Formula	Space group	System	Theory	Result
Sr₃Ru₂SnO₉	Cmmm	ε_biax = -0.75% in the (001) plane	MACE-MPA-0 (machine-learned potential)	strain energy per atom 1.193 meV per atom; mean in-plane normal stress in the tension-positive convention -1.988 GPa
W₆Mo	Fmmm	uniaxial [010] strain of +1.5%	PBEsol	largest W–ligand distance in the first coordination shell 2.750 Å; average Poisson strain -0.410 %
CuGaW2O8	P2	-1.5% biaxial strain in the (100) plane	PBEsol	largest Cu–ligand distance in the first coordination shell 2.169 Å; out-of-plane strain ε_⊥ for the (100) orientation 1.575 %
VSn₃S₇Se	P3m1	ε_biax = +1% in the (0001) plane	LDA	magnetization M 0.1 Bohr magnetons per atom